amorphous-phase SiO2, θ(F) = 4.1 nm⁻², ligand transfer F* + NbCl5 → Cl* + NbFCl4, which hands Cl to a top Si atom (originally bonded to 3 O and 1 F), cell area 1.45 nm²; rev-vdW-DF2//r2SCAN+rVV10 (remark: r2SCAN+rVV10 missed its lab check on barriers; one patch of a glass that a learned potential made; the surface is metastable, as it has a lower form); activation barrier (from the adsorbed state) 1.23 eV; transition-state energy (relative to the separated reactants) 0.70 eV; reverse barrier (from the adsorbed products) 0.70 eV; overall barrier (largest rise from any state to a later one, desorption included) 1.23 eV
2×1-reconstructed Ge(001), otherwise H-terminated, reaction SiH3CH3(g) → SiH2CH3* + H* (dissociative adsorption; SiH2CH3 goes to the Ge atom and H to the Sn atom) at the two atoms of one dimer (bare Ge and bare Sn), surface supercell of 2.56 nm²; HSE06-D3(BJ)//r2SCAN+rVV10 (remark: r2SCAN+rVV10 missed its lab check on barriers); activation barrier (from the adsorbed state) 1.06 eV; transition-state energy (relative to the separated reactants) 0.43 eV; reverse barrier 1.96 eV; overall barrier (largest rise from any state to a later one) 1.06 eV